Within r2SCAN, Ti₄AgZn (space group P4/mmm) is found to have a V/N of 16.6 Å^3/atom.